{"formula": "2H-Si₀.₅Ge₀.₅", "xc": "DFT-LDA", "largest normal-mode wavenumber at the simulation cell's Brillouin-zone center [1/cm]": 412.9}